r²SCAN+D4 predicts that Li2ZrC3N6 (R-3c, rhombohedral) (window: 80 800) has a ν of the strongest IR band within 80–800 cm⁻¹ of 353 cm-1, a band strength A of the most intense infrared absorption within 80–800 cm⁻¹ of 2885 km/mol per formula unit, a ΣI_IR/V (80–800 cm⁻¹) of 54.16 km/mol per Å³, an IR intensity ratio I_max(80–800 cm⁻¹)/I_total(full spectrum) of 12 % and a highest zone-centre vibrational wavenumber excluding the longitudinal-optical (LO) shift of 2283 cm-1.